Compound  Space group  System  Functional  Result
ordered Hf0.5Zr0.5N  R-3m, rhombohedral  under biaxial strain of -0.75% in the (0001) plane  r2SCAN  density of electronic states g(E) within roughly 0.2 eV on either side of the Fermi level 0.294 states/eV per atom; Fermi velocity averaged over the Fermi surface 8.730 10⁵ m/s
Si2CGe  P3m1  +3% biaxial strain in the (0001) plane, other dimensions held  PW91  density of electronic states g(E) within roughly 0.2 eV on either side of the Fermi level 0.106 states/eV per atom